Calculated properties

With HSE06, we obtain for Ta on the Hf site complexed with La on the Hf site in HfO2 (Pca2_1, No. 29) (charge +1, spin 1/2, about C1 symmetry, nucleus: O with 1 O at 2.07 Å and 4 Hf at 2.19 to 2.32 Å, 2.07 Å from the atom with the most spin) (remark: a lower, rearranged state exists; the electron may be partly the host's own) a l = 1 component of the spin population in the atom's PAW sphere of 0.348 electrons.
With HSE06, we obtain for a N interstitial complexed with Ga on the Al site in wurtzite AlN (P6_3mc, No. 186) (charge +2, spin 1/2, about C1 symmetry, nucleus: N with 4 Al at 1.83 to 1.90 Å, 3.7 Å from the atom with the most spin) a l = 1 component of the spin population in the atom's PAW sphere of 0.019 electrons.